## monoclinic TiSiN2O (space group #9), at 4 GPa
MS2 results
remark: doubtful
electron effective mass: 3.45 electron masses

## AgLiS (space group Cmcm)
DFT-LDA results
electron effective mass: 0.34 electron masses

## trigonal GeSi4C5 (space group #156), on the lattice of SnSi4C5
DFT (PBE) results
electron effective mass: 0.34 electron masses

## monoclinic MgCd2ZnS4 (space group #6), -1.2% biaxial strain in the (001) plane
DFT (PBEsol) results
electron effective mass: 0.17 electron masses